PET-OMAD-S (machine-learned potential) run on Rh2NiInB (rhodium nickel indium boride) (P2/m), substitutional Se impurity at the B site, 1 of 6 replaced finished: ΔE_sub = 1.96 eV